{"formula": "Si-I", "case": "substitutional Cd (Cd_Si), charge -1, spin 1/2, about Cs symmetry, nucleus: Si with 4 Si at 2.35 to 2.36 Å, 6.07 Å from the atom with the most spin, mean of 2 alike", "xc": "r2SCAN on HSE06 geometries", "remark": "sensitive to the k-mesh", "spin-up minus spin-down electron count in the atom's Voronoi cell [electrons]": 0.026}